DFT results

| formula | space group | functional | density ρ [g/cm³] | energy relative to competing phases [meV/atom] | cohesive energy [eV per atom] |
|---|---|---|---|---|---|
| orthorhombic Ge2 Li1 N3 | Cmc2<sub>1</sub> | r²SCAN | 4.86 | -120 | 4.40 |